phosphorus at the symmetric [-111] tilt boundary Σ7 (321) of fcc iridium, on Ir sites, solute coverage 3.62 atoms/nm² by LAK + Landauer transport (remark: the same calculation in r2SCAN missed its lab check on pure metals' clean boundaries; the solute changed the boundary's structure; may not be converged) -> ΔγGB (specific resistance change from the clean GB) 0.027 fΩ m², specific resistance 0.844 fΩ m², mean electron reflection probability 62.5 %, Landauer–Büttiker conductance per unit area 0.7406 ×10¹⁵ S/m²
aqueous cleavage of the Si-N bond of Si(SiH3)(NH2)2-NHSiH3 (a cluster model of silicon-rich nitride) by water (helped by H3PO4), associative pathway, 3 additional explicit waters, etchant concentration 1 mol/L by B3LYP-D4/C-PCM (remark: this method missed its lab check; probably overstates the barrier, as another protonated group would leave first; another of the molecules may react from a side branch more easily; ωB97M-V's Si-N barriers are far below those from measured etch rates) -> free energy rise between the two structures that determine the ωB97M-V barrier (25 °C) 26.3 kJ/mol
Si0.5Ge0.5(100)(2×1) with two H per dimer (one on each atom), etch step (*Ge)(*Si)Si(OH)2 + H2O(g) + H2O(g) → (*Si)Si(OH)3 + *GeH + H2O(g) (H2O breaking the Si-Ge back bond, with a second H2O as the proton's relay; once the site has reacted with 1 H2O), reactive Si, pre-reaction bond lengths O 1.64, O 1.65, Si 2.36, Ge 2.40 Å, 2.40 Å bond broken, 1.22 nm² supercell by transition-state theory on HSE06-D3(BJ)//r2SCAN+rVV10 (remark: r2SCAN+rVV10 missed its lab check on barriers; one random arrangement of the alloy) -> log10 of the rate constant in s⁻¹ for reaction from the adsorbed state at 25 °C -10.4, log10 of the rate constant in s⁻¹ for reaction from the adsorbed state at 250 °C -1.1, log10 of the rate constant in s⁻¹ for reaction from the adsorbed state at 600 °C 3.9
the aqueous cleavage of the Si-Si bond of SiF3-SiH3 (a cluster model of silicon) by NH2O⁻, 3 further explicit waters, etchant at 1 mol/L, associative path by B3LYP-D4/C-PCM (remark: this method missed its lab check) -> free energy rise between the two structures that determine the ωB97M-V barrier (25 °C) 66.4 kJ/mol
reaction SiCH3* → CH3* + Si* on Si/Ti-terminated C54-TiSi2(131) (axes a < b < c) by optB88-vdW//rev-vdW-DF2 (remark: not checked against measurements) -> reaction energy relative to isolated adsorbed species, without coadsorbate interactions 0.08 eV
tetragonal IrO2 in P4_2/mnm, Cr diffusion by exchange with a vacancy, occupying the Ir lattice site, associated with a missing Ir atom by PBEsol on r2SCAN geometries (remark: the same calculation in r2SCAN missed its lab check) -> activation energy of diffusion at a fixed vacancy concentration 4.33 eV
cubic CoSi in P2_13, He in an interstitial position, ground-state site, source gas: He by PBEsol on rescaled r2SCAN geometries (remark: not checked against measurements) -> energy of solution ΔE_sol (ZPE not included) 5.69 eV, solution energy with zero-point vibrational energy (ZPVE) evaluated at the r2SCAN level 5.81 eV
amorphous In-Ga mixed oxide with a molar In-to-Ga ratio of 1:2, O atom (of a hydroxyl; neighbours Ga at 1.96 Å (which has 5 O), In at 2.17 Å (4 O); H at 0.978 Å; 0.98 Å from the defect) at interstitial H (charge -1; as a hydroxyl; nearest metals Ga at 2.4 Å, In at 2.8 Å, Ga at 2.9 Å, Ga at 3.1 Å and Ga at 3.4 Å) by r2SCAN ΔSCF (remark: a learned potential made the glass; metals trap two of the electrons, and in HSE06 such forms are almost never as stable as charge +1; without the cell's charged background, about 0.2 eV higher per unit of positive charge) -> O 1s binding energy relative to the average for oxygen in the defect-free film 0.80 eV
splitting of the silicon model compound Si(OH)3-SiF3 at the Si-Si bond by the F⁻ anion in water, associative pathway, 3 additional explicit waters, etchant concentration 1 mol/L by ωB97M-V/C-PCM//B3LYP-D4 (remark: this method missed its lab check) -> reactant-complex free energy at 25 °C, referenced to the free reactants -5.1 kJ/mol, free energy of the Si–F bond-forming transition state TS1 relative to the isolated reactants at 25 °C 16.9 kJ/mol, ΔG(INT1, adduct) at 25 °C relative to separated reactants -23.8 kJ/mol, ΔG‡ of TS2 (Si–Si scission, 25 °C) measured from the separated reactants -6.8 kJ/mol, Gibbs free energy change at 25 °C from the separated reactants to the second intermediate, with the bond broken and a new group bonded to the central atom -41.2 kJ/mol, third transition-state free energy at 25 °C for silicon–oxygen bond formation with hydrogen transfer, referenced to infinitely separated reactants -29.4 kJ/mol
amorphous In-Zn mixed oxide with a molar In-to-Zn ratio of 1:5, O atom (neighbours Zn at 1.97 Å (which has 4 O), Zn at 1.99 Å (4 O), Zn at 2.01 Å (4 O), Zn at 2.03 Å (4 O)), pristine structure from quench run 3, 1 eV line broadening, absolute energy scale set by the measured peak of ZnO by r2SCAN with a full core hole (remark: such values missed their lab check; a learned potential made the glass) -> X-ray absorption onset E_onset at the O K edge (0.25 Mb criterion) 532.10 eV, O K-edge XAS centroid (528–548 eV) 538.49 eV, photon energy of the 1st of 2 absorption maxima at the oxygen K edge 534.5 eV, O K-edge absorption peak energy (2nd of 2 peaks) 537.8 eV
CdF2 (111) surface, reaction CdCl* + F* + HCl(g) → CdCl2* + HF(g) at a top Cd atom (originally bonded to 7 F), surface unit cell of 1.50 nm² by ωB97M-V//r2SCAN+rVV10 (remark: not checked against measurements) -> reaction energy of the ligand's uptake -0.72 eV
(101) face of α-cristobalite (SiO2) bearing 4.9 single silanols (≡Si–OH) per square nanometre, reaction Ge-O-H* + InMe3 → Ge-O-InMe2* + CH4 (next cycle's ligand exchange; following O-H* + GeCl4 → O-GeCl3* + HCl and then O-GeCl3* + H2O → O-GeCl2(OH)* + HCl and then O-GeCl2(OH)* + H2O → O-GeCl(OH)2* + HCl and then O-GeCl(OH)2* + H2O → O-Ge(OH)3* + HCl; the grafted Ge is bonded to one O of the surface), 1.63 nm² surface cell by r2SCAN+rVV10 (remark: not checked against measurements) -> energy change on reactant adsorption (adsorbed minus separated) -0.91 eV, net energy change from isolated reactants to isolated products -1.67 eV, E(separated products) − E(separated reactants) at the best site found -1.88 eV, pre-desorption reaction energy E_rxn (vs. separated reactants) -1.83 eV, desorption energy E_des of the gaseous product 0.16 eV
the reaction (CH3)3CNH2* → (CH3)3CNH* + H* on Mo(110) precovered with 10.7 O per nm², 1.12 nm² cell by r2SCAN+rVV10//rev-vdW-DF2 (remark: the same calculation in rev-vdW-DF2 missed its lab check on clean surfaces' barriers; the layer has a lower arrangement that the search missed; the barrier may be too high, as the path starts above the reactants' lowest state; the layer rearranges into a higher form than its reference, and a lower one may exist; any barrier to entering the layer is left out) -> transition-state energy referenced to the vapour-phase reactant -0.16 eV
tetragonal TiPbO3 in P4mm, K in an interstitial position by DD-RSH-CAM (remark: a lower state may be missing; this method missed its lab check on levels) -> zero-phonon line (ZPL) for hole capture at q = 0 2.81 eV, Franck-Condon shift dFC for capture of a hole by a center of charge 0 0.90 eV, average phonon energy ⟨ħω⟩ for hole trapping at a defect of charge 0 79 meV, lower bound on the electron–phonon coupling strength (Huang–Rhys S) for hole capture at defect charge 0 11.4, classical barrier ΔEb for non-radiative hole capture in the 0 charge state 1.01 eV, Eem (radiative h⁺ capture, initial charge 0) 1.91 eV
pristine Cu(111), Cl atom (bonded to W, and to 2 Cu of the surface; one of 2 alike) of intact adsorbed WCl5, coverage = 1.14/nm2 by r2SCAN ΔSCF on r2SCAN+rVV10 geometries (remark: its lab check passed, but had no case like this; may be in another magnetic state) -> EB(Cl 2p3/2) (EF = 0, calibrated to one experimental line) 197.83 eV
F interstitial near the amorphous Al2O3/amorphous InGaZnO4 interface, host a-Al2O3, depth from interface 1: 0.2 Å, bonded neighbors: 2 Al at q = +1, 3 Al at q = -1 by HISS (remark: one site in one model; a metastable level in HSE06; includes a wider rearrangement of the stack; the same calculation in HSE06 missed its lab check) -> E(0/-1) − EV, with EV of amorphous InGaZnO4 1.16 eV
diamond (C), vacancy-Ge pair (V_C–Ge_C), charge 0, spin 1, about D3d symmetry, nucleus: C with 4 C at 1.51 to 1.56 Å, 1.51 Å from the atom with the most spin, mean of 12 alike by r2SCAN on HSE06 geometries (remark: in a test radical the isotropic part was over 25% off the all-electron value) -> isotropic HFCC for ¹³C -3.30 MHz, axial component b of the carbon-13 hyperfine tensor (A∥ = a + 2b) 0.86 MHz
Ga/Ru(10-10) (single adatom) by GGA-PBEsol -> shortest distance to an Ru atom at the transition state of the lowest-barrier hop 2.39 Å, zTS − z_top(clean) for the lowest-barrier hop 1.57 Å, q_Bader at the saddle point of the easiest hop 0.24 e, size of the adatom's Hirshfeld spin moment at the activated state of the easiest hop 0.00 Bohr magnetons
elementary step Al(CH3)3* ⟶ Al(CH3)2* + CH3* on Al3Ta(110) (Al termination) precovered with 3.6 N(CH3)2/nm², 1.4 nm² surface supercell by harmonic transition-state theory on optB88-vdW//rev-vdW-DF2 (remark: the same calculation in rev-vdW-DF2 missed its lab check on clean surfaces' barriers; the saddle has no imaginary mode on a rigid slab; the layer rearranges into a higher form than its reference, and a lower one may exist; the barrier may be too low, as DFT didn't follow the whole path; the saddle is mainly another motion than the bond's breaking) -> log10 of the reactive sticking coefficient at 300 °C, neglecting site blocking by the layer -8.6
amorphous SiO_x network with stoichiometry x = 1.75 (represented by Si40O70), one triplet O2 molecule, at one cell's bottleneck, in a ring of 7 Si and 7 O atoms, centred 1.99 Å from the nearest atom of the undisturbed glass, closest contact O to O 2.49 Å by r2SCAN on r2SCAN+rVV10 geometries (remark: not checked against measurements; the glass is a bond-switching model; the search can miss sites where the gas takes an electron or reacts) -> permeation activation energy EP (maximum along the most favorable pathway through the glass, measured from the free gas) 0.95 eV, migration energy Em (deepest site to the peak of the lowest-barrier path across the glass) 1.06 eV
amorphous In-Zn mixed oxide with a molar In-to-Zn ratio of 1:2, O atom (bonded to 2 In and 2 Zn; 3.60 Å from the defect) at interstitial H (charge +1; as a hydroxyl; nearest metals Zn at 2.4 Å, Zn at 2.4 Å, Zn at 2.5 Å, Zn at 2.6 Å and In at 2.8 Å) by LAK on r2SCAN geometries (remark: such values missed their lab check; a learned potential made the glass) -> ¹⁷O quadrupole coupling constant (C_Q) -1.69 MHz
CCHNH adsorbed on Co/Si-terminated CoSi2(110) by rev-vdW-DF2 -> Bader charge on the adsorbate (net) -1.96 e, ΔΦ upon adsorption (1 adsorbate per 1.21 nm²) -0.39 eV, maximum harmonic vibrational wavenumber of the adsorbate 3332 cm-1
Mn diffusion along the coincidence interface of Cu(001) with TiN(001), 13:9 heterointerface supercell, azimuthal angle 33.7°, misfit strain of 1.5% and 1.5% accommodated in TiN by RPBE (remark: the same calculation in r2SCAN missed its lab check; an idealized interface; may depend on the cell's width) -> total activation energy for diffusion along [110] 1.46 eV, total activation energy for diffusion along [-110] 1.46 eV, activation energy difference relative to bulk diffusion, along the easiest direction -0.19 eV, activation enthalpy of s·δ·Dgb relative to volume diffusion, lowest-energy direction -0.66 eV
an O vacancy near the interface of Al2O3 on Si(001), 0.5 Å into the amorphous Al2O3 from interface 2, the lower (001) face of Si against Al2O3, total charge +1, reaction: H in the O vacancy → the vacancy + H on a nearby anion by HISS + transition-state theory with a kT/h prefactor (remark: one path at one site in one model; not checked against measurements) -> order of magnitude, log10(k/s⁻¹), of the forward rate with zero-point vibrational energy correction at 125 °C -7.8, order of magnitude, log10(k/s⁻¹), of the forward rate with zero-point vibrational energy correction at 400 °C 0.9
m-HfO2(001) on a-SiO2, O vacancy (charge 0; 0.6 Å into the amorphous SiO2 from the interface; nearest its centre are Si at 1.3 Å, Hf at 2.1 Å and O at 2.4 Å) in a stack by PBEsol on HSE06 geometries (remark: atoms' shifts narrowly missed their lab check; one small model of the interface) -> defect-induced initial-state Si 2p core-level shift for one atom 1.3 Å from the defect center -0.62 eV, defect-induced initial-state Hf 4f core-level shift for one atom 2.1 Å from the defect center 0.18 eV, defect-induced initial-state O 1s core-level shift for one atom 2.4 Å from the defect center -0.38 eV, defect-induced initial-state O 1s core-level shift for one atom 2.5 Å from the defect center 0.19 eV, defect-induced initial-state O 1s core-level shift for one atom 2.6 Å from the defect center 0.07 eV, initial-state O 1s core-level shift (CLS) in binding energy due to the defect for a single atom at 2.7 Å from its centre (3rd highest in value of 3 inequivalent sites there) -0.36 eV
the reaction RhO(EtCp)* → RhO* + (EtCp)* on Rh(211) by rev-vdW-DF2 -> rhodium-carbon distance in the activated complex (bond being broken) 3.50 Å, transition-state imaginary-mode wavenumber with immobile slab atoms, sign dropped 52 cm-1, zero-point energy correction to the forward activation energy 0.00 eV
Ga atom inserted into amorphous Y2O3, q = +3, midgap Fermi level, mean over the most stable site in each supercell by r2SCAN+rVV10 on r2SCAN geometries (remark: not checked against measurements; a learned potential made the glass) -> E_sol vs. bulk Ga -1.22 eV, insertion energy relative to an isolated Ga atom -4.25 eV
wurtzite AlN in P63mc, S on N's site next to a vacancy of Al, charge 0, spin 1, about Cs symmetry, nucleus: Al with 4 N at 1.88 to 1.89 Å, 1.89 Å from the atom with the most spin, mean of 2 alike by HSE -> aluminum-27 nuclear quadrupole coupling eQV_zz/h 4.35 MHz, asymmetry parameter η 0.23, site spin magnetisation (Voronoi-cell integration) 0.003 electrons, atomic s spin population ρs (PAW sphere) -0.003 electrons, integrated p spin density inside the atomic PAW sphere -0.004 electrons, d-projected spin magnetization within the atom's PAW sphere 0.004 electrons
TaCl5(ads) → TaCl4(ads) + Cl(ads) on Si-terminated TaSi2(10-12) at an Cl precoverage of 7.9 nm⁻², 1.53 nm² surface supercell by r2SCAN+rVV10//rev-vdW-DF2 (remark: the same calculation in rev-vdW-DF2 missed its lab check on clean surfaces' barriers; the surface itself rearranges; the layer rearranges into a lower form than its reference; the layer has a lower arrangement that the search missed; the saddle has no imaginary mode on a rigid slab; counts from the reactant's rearranged layer; the top may be too high, as its layer is in a higher form than the reactant's; may include a further rebuilding of the surface) -> reaction barrier measured from the adsorbed reactant 1.94 eV
O interstitial close to the Si(110)/SiO2 interface, host a-SiO2, depth from interface 1: 4.8 Å, bonded neighbors: 2 Si at q = 0, 2 Si at q = -2 by HSE (remark: one site in one model; one charge is only metastable; the defect moves or rebonds away from this site; not converged with the cell's size; its depth differs with its charge; this method missed its lab check; includes rebonding) -> ΔQ = (Σ mi ΔR_i²)^½ between charge states -1 and -2 11.1 amu^½ Å
SiBCN (amorphous, 8 at% H, model formula Si28B24N54C8H10), reaction B-C + HBr → B-Br + H-C of one molecule with one B-C bond, for the bond with the lowest-energy transition state found by rev-vdW-DF2 on r2SCAN+rVV10 geometries (remark: barely checked against measurements; the glass is a bond-switching model; this glass's gap and easiest reactions may be those of defects; probably about 0.2 eV too low, to judge by coupled cluster on molecules; the molecule may have easier ways to react) -> activation barrier ΔE‡ referenced to the molecule's most stable precursor state at the bond 2.15 eV
Ti-alloyed polar Pca2₁ Hf0.75Zr0.25O2 with Ti on 3.12% of cation sites, fully relaxed (zero stress), one Hf23Zr8TiO64 SQS realization, single ferroelectric domain, Voigt axes 1 ∥ long lattice vector and 3 ∥ P counted from fluorite by r2SCAN+rVV10 (remark: not checked against measurements) -> d33 piezoelectric coefficient -2.3 pm/V, d31 piezoelectric coefficient -3.5 pm/V, d32 piezoelectric coefficient -2.2 pm/V, d15 piezoelectric coefficient -3.5 pm/V, d24 piezoelectric coefficient 7.1 pm/V, thin-film piezoelectric coefficient d33,f along c, substrate-clamped -3.95 pm/V